First-principles data

PBEsol on HSE06 geometries run on monoclinic hafnium(IV) oxide (P2_1/c, #14), W_Hf-Sr_Hf pair, defect charge -1, electron spin 1/2, point symmetry ~C1 finished: combined contribution of all hafnium atoms to the net spin magnetisation = 0.06 electrons, combined contribution of all oxygen atoms to the net spin magnetisation = 0.28 electrons, combined contribution of all strontium atoms to the net spin magnetisation = 0.00 electrons, combined contribution of all tungsten atoms to the net spin magnetisation = 0.66 electrons
DD-PBE0 on HSE06 geometries run on HfZrO4 (hafnium zirconate) (Pc, #7), Si_Hf-La_Zr pair, spin-1/2 center of approximate C1 symmetry in the 0 charge state, polar o-phase, Hf and Zr ordered on alternate (001) planes (remark: a lower, rearranged state exists) finished: combined contribution of all hafnium atoms to the net spin magnetisation = -0.02 electrons, combined contribution of all lanthanum atoms to the net spin magnetisation = 0.00 electrons, combined contribution of all oxygen atoms to the net spin magnetisation = 1.03 electrons, combined contribution of all silicon atoms to the net spin magnetisation = 0.00 electrons, combined contribution of all zirconium atoms to the net spin magnetisation = -0.01 electrons
PBEsol on HSE06 geometries run on hafnon (hafnium(IV) silicate), V_O-Ti_Hf pair, charge state -2, S = 1, approximately Cs symmetry finished: combined contribution of all hafnium atoms to the net spin magnetisation = 0.14 electrons, combined contribution of all oxygen atoms to the net spin magnetisation = 0.26 electrons, combined contribution of all silicon atoms to the net spin magnetisation = 0.10 electrons, combined contribution of all titanium atoms to the net spin magnetisation = 1.50 electrons